## clean Ge(001)-(2×1), neutral Bi atom on Ge's site, 1.28 nm² supercell
HSE06-D3(BJ)//r2SCAN+rVV10 results
remark: r2SCAN+rVV10 missed its lab check
E(layer 2) − E(layer 9): -0.69 eV
segregation energy from layer 9 to layer 3 (between dimer rows), negative if favorable: -0.49 eV
segregation energy to the 3rd atomic layer from the 9th, under a dimer row (negative = energetically favored): -0.36 eV
E_seg(9→4), inter-row site, negative = favourable: -0.43 eV
ΔE(9→4) under a dimer row, negative when favorable: -0.33 eV
E(layer 6) − E(layer 9): -0.21 eV

## clean diamond(001)-2×1, neutral Si atom on C's site, 1.01 nm² cell
RPBE//r2SCAN+rVV10 results
remark: r2SCAN+rVV10 missed its lab check; its electronic state is in doubt
E(layer 2) − E(layer 9): -2.40 eV
segregation energy from layer 9 to layer 3 (between dimer rows), negative if favorable: -1.99 eV
E_seg(9→4), inter-row site, negative = favourable: -1.45 eV
E(layer 6) − E(layer 9): -0.07 eV

## clean Si(001)-2x1 with its in-plane lattice constant changed by +3.0%, neutral Sb atom on Si's site, 2.51 nm² supercell
HSE06-D3(BJ)//r2SCAN+rVV10 results
remark: r2SCAN+rVV10 missed its lab check; a bare dimer is flat rather than buckled in some state; its electronic state is in doubt; on this stretched face a flat dimer may be lower; the reference has a trapped carrier, so it depends on that one's depth
E(layer 2) − E(layer 9): -0.41 eV
segregation energy from layer 9 to layer 3 (between dimer rows), negative if favorable: -0.32 eV
E_seg(9→4), inter-row site, negative = favourable: -0.28 eV
ΔE(9→4) under a dimer row, negative when favorable: -0.23 eV
E(layer 6) − E(layer 9): -0.14 eV

## strained Si(001)-2x1:H (+3.0% in-plane, negative for compression), neutral N atom on Si's site, 2.51 nm² supercell
r2SCAN+rVV10 results
remark: this method missed its lab check; includes a rearrangement of the surface; the dopant has lost some of that site's bonds
E(layer 2) − E(layer 9): -1.10 eV
segregation energy from layer 9 to layer 3 (between dimer rows), negative if favorable: 0.28 eV
E(layer 6) − E(layer 9): -0.15 eV